Computed values

## hafnium zirconium titanium nitride HfZrTi$_{6}$N$_{8}$ (space group #38)
DFT (PBEsol) results
N(E) within ~0.4 eV of E$_{F}$: 0.402 states/eV per atom